Computed values

crystal & space group & system & functional & volume [Å³/atom] \\
\hline
Y$_{0.75}$La$_{0.25}$PtAl & Pnma & random alloy & r2SCAN & 20.1 \\